With SevenNet-l3i5+D3(BJ) (machine-learned potential), we obtain for magnesium selenate (MgSeO4) (I-4) a heat of formation of -1.4 eV/atom. Experimentally, MgSeO4 (phase not stated) has a formation enthalpy of -968.51 kJ/mol (298 K).
With PET-OMAD-S (machine-learned potential), we obtain for ordered Hg0.25Zn0.25Cd0.5Te (Pmm2) a heat of formation of -0.3 eV/atom.
With PET-OMat-S (machine-learned potential), we obtain for PtTa (Pmma) a heat of formation of -0.6 eV/atom.
With OFR2, we obtain for AlFe2La2SiC (Cm) a heat of formation of -0.5 eV/atom.
With DFT (PBEsol), we obtain for Sn2Fe9Si (Immm) a heat of formation of -0.1 eV/atom.
Calculations on Nb2SrPb3O9 (P-3m1) with AM05 yield a heat of formation of -2.1 eV/atom.
With DFT (PBEsol), we obtain for ScLa3S (Pm-3m) a heat of formation of -0.6 eV/atom.
Calculations on Mg6CuGa (I4/mmm) with hybrid DFT (HSE06) (remark: doubtful: it includes the strain energy of another functional's geometry) yield a heat of formation of 0.0 eV/atom.
Calculations on alpha-tungsten diphosphide with BEEF-vdW yield a heat of formation of -0.3 eV/atom.
Calculations on AgPdN2 (R-3m) with DFT (r2SCAN) yield a heat of formation of 1.0 eV/atom.
Calculations on ZnRuZr2 (P4/mmm) with hybrid DFT (HSE06) yield a heat of formation of -0.6 eV/atom.
Calculations on GaLaSi2 (P-3m1) with hybrid DFT (HSE06) yield a heat of formation of -0.5 eV/atom.
With DFT (LDA), we obtain for CdCu2SiSe4 (I-42m) a heat of formation of -0.4 eV/atom.
With optPBE-vdW, we obtain for GaZnZr2 (P4/mmm) a heat of formation of -0.4 eV/atom.
Calculations on PbCa2SrSe4 (P2/m) with DFT (r2SCAN) yield a heat of formation of -1.9 eV/atom.
Calculations on Ga4N3P (P-43m) with DFT (PBEsol) yield a heat of formation of -0.3 eV/atom.